DFT results

r2SCAN+rVV10 gives W(CO)6 adsorbed on bare rutile-phase SnO2(110) (coverage 0.78 per nm², intact) (remark: not checked against measurements; depends on the slab's thickness) an adsorption energy, negative when adsorption is favourable of -1.16 eV. optB88-vdW//rev-vdW-DF2 gives AlH(CH3)2_ad on the IrAl(110) facet terminated by both Al and Ir in the presence of 3.9 preadsorbed aluminum atoms per nm² (1.02 nm² cell) (remark: the same calculation in rev-vdW-DF2 missed its lab check on clean surfaces; it may split as it lands) a surface binding energy of the adsorbate, E_b (negative if bound) of -1.85 eV. rev-vdW-DF2 gives Al(CH3CH(CH2)CH3)2(acac) adsorbed on the Al/Ru-terminated RuAl(110) surface (acac: acetylacetonate) (remark: this method missed its lab check) a surface binding energy of the adsorbate, E_b (negative if bound) of -2.47 eV and a formation energy w.r.t. Al(s) + CH4(g) + H2O(g) + H2(g) of 6.07 eV. optB88-vdW//rev-vdW-DF2 gives the SiF4/Pt(111) adsorption system (remark: the same calculation in rev-vdW-DF2 missed its lab check) a surface binding energy of the adsorbate, E_b (negative if bound) of -0.30 eV and a reaction energy to form it from the gases HF, SiH4 and H2 of -5.66 eV.